When a periodic stack of TiO2 and HfO2 (100) layers sharing one rutile lattice (2 and 1 cation planes in turn, stress-free, space group Pnn2) is calculated with r2SCAN+rVV10 (remark: not checked against measurements; the rutile cell can't hold a distortion that may lower it), the ECoN(Hf) is 6, the maximum atomic displacement of Hf relative to its ideal position is 0.01 angstrom and the maximum atomic displacement of O relative to its ideal position is 0.08 angstrom.